r2SCAN + Landauer transport gives N segregated to the Σ75 (3 -4 0)/(2 -11 10) asymmetric grain boundary (52.2°) in fcc Cu (lowest arrangement found, 4.17 solute atoms per nm²) (remark: this method missed its lab check on pure metals' clean boundaries; the solute changed the boundary's structure) a specific resistance added to the clean boundary's of 0.512 fΩ m², a specific resistance of 0.708 fΩ m², a mean electron reflection probability of 45.3 % and a Landauer conductance per area of 0.6392 ×10¹⁵ S/m². PBEsol on rescaled r2SCAN geometries predicts that an isolated 0.71 nm thick (111) slab of cubic Al3Sc (space group Pm-3m, no. 221) (3 atomic layers, with 3.5 Cl atoms/nm² adsorbed in an ordered layer on the top face) (remark: not checked against measurements) has an adsorption energy per Cl atom (against ½ Cl2, negative if bound, without zero-point energy) of -2.53 eV. a mean-field microkinetic model on RPBE//rev-vdW-DF2 (worse than guessing on published processes) gives thermal (plasma-free) ALD of Mo on Mo(110), Mo(C6H6)2 + N2H4 chemistry (doses: 10 Pa for 2 s then 100 Pa for 10 s, with 5 s purges) (remark: this model missed its lab check; the model has no sink for the precursor's carbon, so any that stays limits growth; saturation is unsure, as dense layers rebuild the surface; unlimited, CVD-like growth from an endless supply of gas, with solid MoN favoured) a net Mo growth per cycle (100 °C) of 5.8 atoms/nm². transition-state theory on rev-vdW-DF2//r2SCAN+rVV10 predicts that bis(ethylcyclopentadienyl)ruthenium adsorbed on a full inhibitor layer of trimethoxy(propyl)silane (bound by Si(nPr)(OMe)3 → SiC6H15O3* + ½ H2; 1.9 per nm²), less one molecule per cell, on clean Ru(0001) (1.57 nm² cell, gas at 10 Pa) (remark: not checked against measurements; with estimated vibrations) has a log10 of the equilibrium fractional coverage by the intact molecule, ignoring reactions (250 °C) of -3.5.